Calculated properties

compound; space group; method; unscreened Drude plasma frequency ħω_p [eV]; lowest of the three principal unscreened plasma energies [eV]; lowest bulk plasmon energy [eV]; percentage of solar radiation absorbed by an opaque slab [%]; T_lum (film thickness 10 nm) [%]; hyperbolic spectral bandwidth Δ(ħω) [eV]
Co₂As; P6̄2m; r²SCAN; 1.44; 1.22; 21.72; 45; 20; 0.00